[r2SCAN+rVV10] Ga1 In1 Se1 Te1 (space group P6₃mc, hexagonal), Pb-for-In substitution, 1 out of 8 (remark: doubtful: the moment doesn't fit the electron count, so bands are partly filled on this k-mesh): total spin moment m_s of the cell = 0.556 Bohr magnetons, largest local magnetic moment (spin contribution) = 0.099 Bohr magnetons
[PBEsol] ilmenite ZnSnO₃, Be-for-Sn substitution, 1 out of 8: total spin moment m_s of the cell = 2 Bohr magnetons, largest local magnetic moment (spin contribution) = 0.257 Bohr magnetons
[r2SCAN+D4] Cd2HgZnS4 (space group I-4), neutral Hg vacancy, 32-atom cell (remark: doubtful: the moment doesn't fit the electron count, so bands are partly filled on this k-mesh): total spin moment m_s of the cell = 1.072 Bohr magnetons, largest local magnetic moment (spin contribution) = 0.167 Bohr magnetons
[r2SCAN+D3(BJ)] francium lanthanum silver bromide Fr₂LaAgBr₆ (space group Fm3̄m, cubic), neutral interstitial Br, 40 atoms per supercell (remark: doubtful): total spin moment m_s of the cell = 0.500 Bohr magnetons, largest local magnetic moment (spin contribution) = 0.189 Bohr magnetons